Calculated properties

hexagonal La2O3 [P-3m1], Zn on La's site, charge +1, spin 1, about Cs symmetry, nucleus: La with 7 O at 2.34 to 2.77 Å, 2.76 Å from the atom with the most spin
functional: r2SCAN on HSE06 geometries
remark: a lower, rearranged state exists; the isotropic part lacks core polarization
isotropic HFCC for lanthanum-139: -11.6 MHz
anisotropic ¹³⁹La hyperfine coupling constant b (A∥ = a + 2b): 0.91 MHz